Calculations on an Ir interstitial defect in silicon (N↑ − N↓ equivalent to 1 μB at q = 0 and 0 μB at q = -1) with HISS + one-dimensional multiphonon theory with HSE06 coupling (remark: such values missed their lab check badly, and real capture can be far faster) yield a σn(T = 300 K) for direct multiphonon capture of an electron at a defect of charge 0 of 1.9e-18 cm².
Calculations on an O atom (bonded to 2 In, 1 Ga and 1 Zn at 1.84 to 2.45 Å) in amorphous InGaZnO4 with a low mass density of 5.53 g cm⁻³ (non-defective cell, melt-quench realization 5) with LAK on r²SCAN geometries (remark: such values missed their lab check; a learned potential made the glass) yield a ¹⁷O C_Q of 3.29 MHz.
Calculations on the reaction HfCl4 → HfCl3* + Cl* at a full inhibitor layer of pivalic acid (bound by tBuCOOH → C5H9O2* + ½ H2; 3.4 per nm²) on Cu(111) (clean surface) (supercell area 1.48 nm², p_gas = 10 Pa) with transition-state theory on rev-vdW-DF2//r²SCAN+rVV10 (remark: not checked against measurements; from a constrained structure, not a true saddle; the inhibitors move aside, over an unknown barrier; the top may be a constrained point on the way into the layer; with estimated vibrations) yield a log10 of the site-normalised net rate (s⁻¹) at 150 °C, parallel reactions not considered of -14.0, a log10 of the site-normalised net rate (s⁻¹) at 250 °C, parallel reactions not considered of -11.4 and a log10 of the site-normalised net rate (s⁻¹) at 350 °C, parallel reactions not considered of -9.6.
Calculations on *Al(CH3)F2 → *Al(CH3)F + *F over Mo(110) with harmonic transition-state theory on rev-vdW-DF2 (remark: this method missed its lab check on barriers) yield a log10 of the forward rate constant in s⁻¹ at 200 °C of 7.2, a log10 of the forward rate constant in s⁻¹ at 300 °C of 8.2, a log10 of the forward rate constant in s⁻¹ at 400 °C of 9.0, a lg(k_rev/s⁻¹) at 300 °C, site-normalised, unit coverages of 11.8 and a log10 of the reaction probability per gas-surface collision at 300 °C of 0.0.